First-principles data

PET-MAD-S 1.6 (machine-learned potential) run on ZrPtPd₂ (space group P4/mmm, No. 123), neutral Pd-on-Zr antisite, vs. pure elements, 32 atoms/cell finished: formation energy E_f = 2.65 eV
r²SCAN run on theta-Al2O3 (space group C2/m), Nb substituting for Al (6-fold site), 1 in 12 finished: net spin magnetisation per cell = 2 μB
LDA run on SrIrRhO₆ (space group P312, No. 149) (remark: doubtful: it includes the strain energy of another functional's geometry) finished: formation enthalpy = -1.70 eV per atom
r²SCAN+SOC run on TaPd9Ga2 (space group P4/mmm) finished: DOS within ~0.4 eV of E_F = 0.428 states/eV per atom
GW (G₀W₀@r²SCAN) run on ordered Hg₀.₅Zn₀.₅S (space group R3m, No. 160), neutral Zn-on-Hg antisite, 28-atom supercell finished: calculated widest gap in the density of states around E_F = 1.184 eV, calculated gap between the highest occupied and lowest unoccupied levels = 1.184 eV
HSE06 run on Sr₄Cu₄Sb₃As (space group I4mm, No. 107) finished: DOS within ~0.4 eV of E_F = 0.049 states/eV per atom
PBEsol+DMFT run on YFe₂BSi (space group I4mm, No. 107) finished: largest local d moment surviving at long times in the paramagnet = 1.204 μB, max. d-shell μ_inst = 2.064 μB, quasiparticle mass enhancement 1/Z = 2.676
PBEsol run on Zr4TiC5 (space group R-3m) finished: DOS within ~0.4 eV of E_F = 0.168 states/eV per atom
LDA run on LiBa₂CuP₂(11-20) slab (space group P-6m2, No. 187), film thickness 8.6 Å finished: calculated bandgap energy = 0.74 eV
DD-r²SCANH run on Ba₂ZnUO₆ (space group Fm-3m, No. 225), neutral Zn-on-Ba antisite, 30-atom supercell finished: calculated widest gap in the density of states around E_F = 4.059 eV, calculated gap between the highest occupied and lowest unoccupied levels = 4.059 eV
PBEsol run on Y₄FeGa₁₂ (space group Im-3m, No. 229), neutral Y vacancy, 34-atom supercell (remark: doubtful) finished: DOS within ~0.4 eV of E_F = 0.435 states/eV per atom, net spin magnetisation per cell = 2.703 μB
r²SCAN run on KTcO3 (space group P21/m), neutral O vacancy (4-fold site), 30-atom cell finished: mean outward relaxation of the nearest neighbours around the defect = -0.248 Å, largest displacement magnitude among host-lattice atoms = 1.279 Å
r²SCAN run on NiCu₅ (space group C2/m, No. 12) finished: unit-cell parameter a = 8.341 Å, b-axis lattice constant = 2.523 Å, lattice parameter c = 7.095 Å, density = 9.249 g cm⁻³, ⟨d_NN⟩ = 2.500 Å, angle β between the conventional lattice vectors a and c = 115.1 degrees
PBEsol run on Rh6NiAl5 (space group Cmmm) (remark: without LO-TO splitting) finished: top zone-centre optical mode = 394 1/cm
LDA run on Cs₃KAg₂Sb₂ (space group Pm, No. 6), substitutional Hg on the Ag site, 1 out of 8 (remark: doubtful) finished: calculated widest gap in the density of states around E_F = 0.617 eV
rev-vdW-DF2 run on Pd₃B (space group Pnma, No. 62), substitutional Pt on the Pd site (13-fold site), 1 out of 24 (remark: doubtful: it includes the strain energy of another functional's geometry) finished: ΔE_sub = -0.01 eV
WC run on ordered Sr₀.₅Ca₀.₅N₂ (space group C2, No. 5) (remark: doubtful: it includes the strain energy of another functional's geometry) finished: formation enthalpy = -0.86 eV per atom
r²SCAN+D3(BJ) run on KBaVF₆ (space group P3m1, No. 156), neutral F vacancy (site 1 of 2), vs. pure elements, 27 atoms/cell (remark: doubtful: it includes the strain energy of another functional's geometry) finished: formation energy E_f = 5.67 eV
PBEsol run on TiV₆Mo₅(010) slab (space group Cmmm, No. 65), film thickness 19.4 Å finished: γ_surf = 2.85 J/m^2
r²SCAN+rVV10 run on CrClBr₂ (space group C2/m, No. 12) finished: volume = 25.3 Å^3/atom
PBEsol run on HgGa2Po4 (space group I-42m), (101) surface, 11.0 Å film finished: γ_surf = 0.35 J/m^2
HSE06 run on MnAu4Ag (space group P4/mmm), (101) surface, 12.5 Å film (remark: not the ground state; doubtful: it includes the strain energy of another functional's geometry) finished: γ_surf = 1.13 J/m^2
r²SCAN run on InBr₂(001) slab (space group Pnna, No. 52), film thickness 10.3 Å finished: γ_surf = 0.06 J/m^2
r²SCAN+rVV10 run on La₅NS₄(110) slab (space group I4/mmm, No. 139), film thickness 8.6 Å finished: DOS within ~0.2 eV of E_F = 0.343 states/eV per atom